1. Cd3In [No. 71], (010) surface plane, 8.3 Å film: PBEsol work function 4.0 eV